Calculated properties

According to RPBE on rescaled r2SCAN geometries, a free-standing 1.24 nm thick (111) film of Cu (Fm-3m) (6 atomic layers, with 9 Cl atoms/nm² adsorbed in an ordered layer on the top face) has a density of states at the Fermi level (per atom of the conductor) of 0.351 states/(eV atom).
According to r2SCAN meta-GGA, an unsupported 1.05-nm-thick nanosheet with (0001) faces, made of VSi₂ (#180) (number of atomic layers N = 5) (remark: magnetic here, unlike the bulk, perhaps spuriously) has a density of states at the Fermi level of 0.375 states/(eV atom).
According to r2SCAN meta-GGA, an unsupported nanowire of diameter 0.76 nm with its axis along [100], made of ScAl (#221) (8 atoms/cell, cell formula Al₄Sc₄) (remark: magnetic here, unlike the bulk, perhaps spuriously; a lower magnetic state may have been missed) has a density of states at the Fermi level of 0.536 states/(eV atom).
According to PBEsol on rescaled r2SCAN geometries, a free-standing 0.99 nm diameter [110] nanowire of Os2Al3 (I4/mmm) (25 atoms per repeat, as Al15Os10) (remark: partly reconstructed from the ideal cut; functionals differ widely on its moments) has a density of states at the Fermi level of 0.754 states/(eV atom).
At the r2SCAN meta-GGA level, an unsupported nanowire of diameter 0.76 nm with its axis along [2-1-10], made of Pd₂Al₃ (#164) (12 atoms/cell, cell formula Al₇Pd₅) (remark: partly reconstructed from the ideal cut) shows a density of states at the Fermi level of 0.354 states/(eV atom).
At the r2SCAN on PBEsol geometries level, zinc atoms randomly occupying iridium lattice sites in Ir (#225) (N_defects/N_sites = 12.0/100) shows a density of states at the Fermi level of 0.82 states/(eV atom).
According to RPBE on rescaled r2SCAN geometries, an unsupported 1.7-nm-thick nanosheet with (100) faces, made of AuAl₂ (#225) (11 atomic layers, symmetric Al termination) has a density of states at the Fermi level of 0.473 states/(eV atom).
At the DFT (PBEsol) level, randomly placed Mg atoms on W sites in W (Im-3m) (3.0 per 100 lattice sites) shows a density of states at the Fermi level of 0.43 states/(eV atom).
At the r2SCAN on PBEsol geometries level, copper atoms randomly occupying molybdenum lattice sites in Mo (#229) (N_defects/N_sites = 6.0/100) shows a density of states at the Fermi level of 0.57 states/(eV atom).
According to r2SCAN meta-GGA, an unsupported nanowire of diameter 0.97 nm with its axis along [10-10], made of WC (#187) (36 atoms/cell, cell formula W₁₈C₁₈) (remark: magnetic here, unlike the bulk, perhaps spuriously; functionals differ widely on its moments; another spin state competes) has a density of states at the Fermi level of 0.286 states/(eV atom).
According to r2SCAN meta-GGA, an unsupported 1.06-nm-thick nanosheet with (100) faces, made of TiN (#225) (5 layers of atoms, upper face decorated with ordered hydrogen adatoms at an areal density of 5.6 nm⁻²) (remark: the adsorbed layer is unstable against desorbing as molecules) has a density of states at the Fermi level (per atom of the conductor) of 0.392 states/(eV atom).
At the PBEsol + non-self-consistent spin-orbit coupling on rescaled r2SCAN geometries level, an unsupported 1.31-nm-thick nanosheet with (0001) faces, made of TaSi₂ (#180) (number of atomic layers N = 6) shows a density of states at the Fermi level of 0.682 states/(eV atom).
At the LDA on PBEsol geometries level, germanium atoms randomly occupying ruthenium lattice sites in Ru (#194) (N_defects/N_sites = 3.1/100) shows a density of states at the Fermi level of 0.80 states/(eV atom).
At the RPBE on rescaled r2SCAN geometries level, a free-standing 0.21 nm thick (110) film of OsAl (Pm-3m) (1 atomic layer) (remark: the relaxation wasn't fully converged) shows a density of states at the Fermi level of 1.15 states/(eV atom).
At the r2SCAN on PBEsol geometries level, niobium atoms randomly occupying aluminum lattice sites in Al (#225) (N_defects/N_sites = 2.9/100) shows a density of states at the Fermi level of 0.38 states/(eV atom).
According to r2SCAN meta-GGA, an unsupported nanowire of diameter 1.57 nm with its axis along [100], made of TiSi₂ (#70) (a < b < c setting, 66 atoms per wire unit cell, composition Ti₂₂Si₄₄) (remark: partly reconstructed from the ideal cut) has a density of states at the Fermi level of 0.424 states/(eV atom).
According to PBEsol on rescaled r2SCAN geometries, a free-standing 4.88 nm thick (100) film of PtAl (P213) (40 atomic layers, both faces Al/Pt-terminated and cut 0.92 Å above the next Al/Pt layer) has a density of states at the Fermi level of 0.131 states/(eV atom).
According to LDA on PBEsol geometries, randomly placed Mg atoms on Al sites in IrAl (Pm-3m) (6.1 per 100 lattice sites, or 12% of the Al sites) has a density of states at the Fermi level of 0.13 states/(eV atom).
According to DFT (PBEsol), an unsupported nanowire of diameter 1 nm with its axis along [100], made of Ni (#225) (periodic cell containing 26 atoms) (remark: a lower magnetic state may have been missed) has a density of states at the Fermi level of 1.71 states/(eV atom).
At the r2SCAN on PBEsol geometries level, antisite disorder in Al3Ti (I4/mmm) (D022 structure, long-range order parameter 0.89, where 1 is ordered and 0 random, begun with parallel moments) (remark: this functional tends to overestimate metals' moments; relaxed without spin) shows a density of states at the Fermi level of 0.44 states/(eV atom) and an energy above the perfect crystal of 0.058 eV/atom.
According to DFT (PBEsol), aluminum atoms randomly occupying silicon lattice sites in CoSi₂ (#225) (c = 12.1/100 per lattice site, or 18% relative to Si sites only) has a density of states at the Fermi level of 0.49 states/(eV atom).
At the r2SCAN on PBEsol geometries level, randomly distributed B interstitials in CuAl₂ (#140) (N_defects/N_sites = 2.9/100) (remark: the interstitials may not be on their most stable site) shows a density of states at the Fermi level of 0.29 states/(eV atom).
According to r2SCAN on PBEsol geometries, randomly distributed N interstitials in Al₃Zr (#139) (tetragonal D0_23, ratio of defects to lattice sites 5.8:100) (remark: the interstitials may not be on their most stable site) has a density of states at the Fermi level of 0.25 states/(eV atom).
According to LDA on PBEsol geometries, randomly placed Co atoms on Si sites in Co2Si (Pnma) (12.0 per 100 lattice sites, or 36% of the Si sites, begun with parallel moments) (remark: any ferromagnetism of this host is weak, and may not be real) has a density of states at the Fermi level of 0.91 states/(eV atom).